beta-Si3N4 in P63/m, Br migration by the interstitial mechanism, path: the lowest for long-range travel along one line, charge +1 by PBEsol (remark: not checked against measurements) → lowest principal component of the activation elastic dipole tensor, transition state minus the orientation average of the ground state (positive if the crystal expands) -11.5 eV, second-largest eigenvalue of the migration dipole tensor P_sad − ⟨P_gs⟩, ground state averaged over its orientations, positive sign for dilation -0.2 eV, ΔP_max, largest principal elastic dipole of the transition state after subtracting the orientation-averaged ground-state dipole (positive for dilatation of the crystal) 6.0 eV
BHCl⁻ + Cl dissociation channel of isolated BHCl2⁻ by ωB97M-V//ωB97X-D3(BJ) (remark: not checked against measurements) → E_diss at 0 K 4.71 eV
amorphous phase of InGaZnO4 (3 K/ps quench), Ga atom (bonded to 5 O; 3.06 Å from the defect) at an O vacancy holding one H (charge -1; as H on metal; the missing O was bonded to 1 In, 1 Ga and 2 Zn; nearest metals Zn at 1.6 Å, Zn at 1.9 Å, Ga at 2.2 Å, In at 2.6 Å and Ga at 3.0 Å) by r²SCAN (remark: not checked against measurements; a learned potential made the glass; metals trap two of the electrons, and in HSE06 such forms are almost never as stable as charge +1; without the cell's charged background, about 0.2 eV higher per unit of positive charge; with the core hole its sign may differ) → initial-state Ga 1s core-level binding energy shift relative to the Ga average in the defect-free film -0.12 eV, Ga 1s BE shift (initial state only, same atom, defective minus pristine) -0.15 eV
16-formula-unit anatase TiO2 cell containing 1 substitutional Y_Ti and 1 interstitial H_i, lowest arrangement found, stress-free, space group Pm by r2SCAN+rVV10 (remark: not checked against measurements) → average Ti bond length 1.944 Å, effective number of neighbours coordinating titanium 5.8, average Y bond length 2.179 Å, effective number of neighbours coordinating yttrium 5.9, average H bond length 0.972 Å, effective number of neighbours coordinating hydrogen 1
ScCl adsorbed on Al/Sc-terminated Al3Sc(111) by rev-vdW-DF2 → shortest Sc–Al bond length between adsorbate and surface 2.72 Å, shortest bond from adsorbate Sc to surface Sc 3.43 Å, shortest Cl–Sc bond length between adsorbate and surface 2.67 Å, Sc–Cl bond length in the adsorbate 2.40 Å
SiF2I2 adsorbed on Ru/Si-terminated CsCl-type RuSi(110) by rev-vdW-DF2 (remark: an adsorbed state has a lower form, perhaps behind a barrier) → shortest I–Ru bond length between adsorbate and surface 2.83 Å, F–Si bond length in the adsorbate 1.59 Å, Si–I bond length in the adsorbate 2.48 Å
non-crystalline In–Ga–Zn oxide with [In]:[Ga]:[Zn] = 1:1:4, Zn atom (bonded to 4 O; 3.86 Å from the defect) at interstitial H (charge -1; as a hydroxyl; nearest metals Zn at 2.5 Å, Zn at 2.5 Å, Zn at 2.5 Å, Zn at 2.6 Å and Zn at 3.1 Å) by r²SCAN (remark: such values missed their lab check; a learned potential made the glass; metals trap two of the electrons, and in HSE06 such forms are almost never as stable as charge +1) → ⁶⁷Zn NQCC (C_Q) 19.5 MHz, electric-field-gradient (EFG) asymmetry η 0.35
a single Cu adatom on Ir(111) with a quarter monolayer of C by PBEsol (remark: not checked against measurements; the added element's arrangement is assumed) → E_a for hopping along the fast-diffusion direction 0.842 eV
interstitially incorporated Mo in amorphous Si2N2O, charge +3, Fermi level at mid-gap, mean over cells' lowest sites by PBEsol on r2SCAN geometries (remark: not checked against measurements; a learned potential made the glass; the guest binds to a flaw of the glass in some cells) → solution energy referenced to bulk Mo 6.55 eV, incorporation energy relative to an isolated Mo atom -0.57 eV
amorphous oxide of In and Zn in the atomic ratio 5:1, In atom (bonded to 5 O at 2.07 to 2.26 Å), defect-free, quenched sample 1 by HSE06 on r2SCAN geometries (remark: such values missed their lab check, which had only other elements; a learned potential made the glass) → C_Q(¹¹⁵In) -161 MHz
Si-O scission by HF with HOAc (aqueous, SiO2 modeled as the cluster Si(OH)3-OSi(OH)3), 3 further explicit waters, etchant at 1 mol/L, its parts already together, associative path by ωB97M-V/SMD//B3LYP-D4 (remark: this method missed its lab check) → Gibbs energy change ΔG for forming the prereaction complex from the separated reactants at 25 °C 8.4 kJ/mol, activation free energy from the separated reactants to the first transition state (Si–F bond formation) at 25 °C 48.8 kJ/mol, G(first intermediate, adduct) − G(separated reactants) at 25 °C 26.6 kJ/mol, ΔG(separated reactants → TS2) at 25 °C (H transfer) 31.2 kJ/mol, Gibbs free energy of the second intermediate (adduct) relative to the separated reactants at 25 °C 27.4 kJ/mol, relative Gibbs energy of TS3 (Si-O scission, 25 °C, separated reactants = 0) 37.0 kJ/mol
amorphous In-Ga-Zn oxide (In:Ga:Zn = 1:3:2), Ga atom (bonded to 4 O at 1.81 to 1.89 Å) (the lower in coupling of 2 such), defect-free, quenched sample 4 by r²SCAN (remark: such values missed their lab check; a learned potential made the glass; the sign means little, as η is near 1) → ⁷¹Ga QCC (C_Q) 13.8 MHz, electric-field-gradient (EFG) asymmetry η 0.97